PET-OMAD-S (machine-learned potential) predicts that Zn₂Au₂Ba (space group I4/mmm, no. 139) has an energy of formation of -0.5 eV per atom.
rVV10 predicts that NbTiMoS6 (space group P3m1) has an energy of formation of -1.1 eV per atom.
DFT-LDA gives GaIn₃Sb₄ (space group Amm2, no. 38) (remark: doubtful: it includes the strain energy of another functional's geometry) an energy of formation of -0.1 eV per atom.
r²SCAN predicts that Ga₂Pd₂HfLa (space group P-3m1, no. 164) has an energy of formation of -0.8 eV per atom.
GGA-PBEsol gives Cd3In2O6 (space group R3m) an energy of formation of -1.3 eV per atom.
DFT-LDA gives TiNb2TaC4 (space group Pmmm) (remark: doubtful: it includes the strain energy of another functional's geometry) an energy of formation of -0.7 eV per atom.
rSCAN predicts that RuLa (space group P6₃/mmc, no. 194) has an energy of formation of -0.3 eV per atom.
HSE gives Hf2PdSi2 (space group Immm) an energy of formation of -1.0 eV per atom.
HSE gives AgBaSi (space group P6₃/mmc, no. 194) an energy of formation of -0.3 eV per atom.
Measurements on CaCl2 (Pnnm) find a formation enthalpy of -795.8 kJ/mol. PET-OMAD-S (machine-learned potential) gives CaCl2 (space group Pbcn) an energy of formation of -2.4 eV per atom.
r²SCAN gives CrMgO₂ (space group P4/mmm, no. 123) (remark: not the ground state) an energy of formation of -2.3 eV per atom.
PET-OMat-S+D3(BJ) (machine-learned potential) predicts that ZnAu₂SiS₄ (space group Pmn2₁, no. 31) has an energy of formation of -0.4 eV per atom.
GGA-PBEsol gives TiZrN₂ (space group Pmma, no. 51) an energy of formation of -1.8 eV per atom.
HSE predicts that MgZrPdAg (space group F-43m) has an energy of formation of -0.4 eV per atom.
DFT-LDA predicts that Y₃SbSe₂ (space group Immm, no. 71) has an energy of formation of -1.7 eV per atom.
HSE predicts that CaZr2SO8 (space group Cmmm) has an energy of formation of -2.4 eV per atom.
HSE gives TaWGe2Si2 (space group Cmmm) (remark: doubtful: it includes the strain energy of another functional's geometry) an energy of formation of -0.2 eV per atom.
DFT-LDA gives MoNi (space group P4/mmm) an energy of formation of 0.0 eV per atom.
HSE predicts that AgPdCa₂P₂ (space group P-6m2, no. 187) (remark: doubtful: it includes the strain energy of another functional's geometry) has an energy of formation of -1.0 eV per atom.
GGA-PBEsol predicts that Ti₇ZrN₄ (space group Imm2, no. 44) has an energy of formation of -1.4 eV per atom.
GGA-PBEsol gives CdZn₃S₄ (space group P-43m, no. 215) an energy of formation of -0.8 eV per atom.
r²SCAN+rVV10 predicts that ZnPb₇Te₈ (space group Pmmm, no. 47) (remark: doubtful: it includes the strain energy of another functional's geometry) has an energy of formation of -0.4 eV per atom.
GGA-PBEsol gives Pt₄Ta₃ (space group I4/mmm, no. 139) an energy of formation of -0.7 eV per atom.
DFT-LDA predicts that TiIr3O8 (space group R-3) has an energy of formation of -1.7 eV per atom.
PET-OMAD-S (machine-learned potential) predicts that CdPbSe2 (space group Pmc21) has an energy of formation of -0.4 eV per atom.
WC gives TlZnCsCl₄ (space group I4mm, no. 107) an energy of formation of -1.4 eV per atom.
PET-MAD-S 1.6+D3(BJ) (machine-learned potential) predicts that CaRbH₂F (space group P4/mmm, no. 123) has an energy of formation of -1.6 eV per atom.
HSE gives CaO3 (space group Aea2) an energy of formation of -1.4 eV per atom.
r²SCAN gives CoPtSi (space group F-43m, no. 216) an energy of formation of -0.5 eV per atom.
DFT-LDA gives Zn₂Mg₃O₅ (space group I4/mmm, no. 139) (remark: doubtful: it includes the strain energy of another functional's geometry) an energy of formation of -2.7 eV per atom.
MS2 gives Pt₂MoW (space group Cmmm, no. 65) an energy of formation of -0.3 eV per atom.
rev-vdW-DF2 gives CdAgNaGeSe₄ (space group I-4, no. 82) (remark: doubtful: it includes the strain energy of another functional's geometry) an energy of formation of -0.5 eV per atom.